Calculated properties

1. LaHBr₂ (P6₃/mmc): r2SCAN+rVV10 maximum directional lattice thermal conductivity at room temperature from the Boltzmann transport equation with r2SCAN 8.90 W m⁻¹ K⁻¹